formula, space group, functional, result
Nb6NiAu, Pm-3, HSE, polycrystalline Poisson's ratio ν (Hill average) 0.313; vL (polycrystal) 5.533 km s⁻¹; vt (polycrystal) 2.885 km s⁻¹; Debye temperature ΘD from the average sound velocity 374.6 K
Zn-Ta-Ni compound ZnTaNi₂, No. 123, HSE, Debye temperature ΘD from the average sound velocity 351.7 K